DFT results

Task: estimate the PBEsol, quasi-harmonic to first order result for ThPtSi (space group I41md).
Answer: mean linear thermal expansivity at 300 K calculated with the PBEsol functional 7.6 10⁻⁶/K, PBEsol mean coefficient of linear thermal expansion (CLTE) between 300 and 1000 K 8.0 10⁻⁶/K, thermodynamic Gruneisen parameter γth from PBEsol at T = 300 K 1.79 and PBEsol thermal pressure coefficient at 300 K 3.40 MPa/K